Cu$_2$O(111) (clean surface), surface Cu atom (bonded to O, and to F of the adsorbate; 1.1 Å below the adsorbate-free surface's top heavy atom; one of 4 alike) beside reacted NF3 (split into NO (with O from the slab, with no bond to the surface) and 3 × F (on Cu)), adsorption density 0.81 nm⁻² | r²SCAN+rVV10 (remark: another termination may be more stable; the surface is metastable, as it has a lower form; includes a rearrangement of the slab; other products may be lower) | internuclear distance of the copper-oxygen bond: 1.90 Å | d(Cu–F_ads): 2.01 Å